DFT results

1. Li2MgRhO4 (P2/m): HSE06 calculated minimum direct band gap 1.38 eV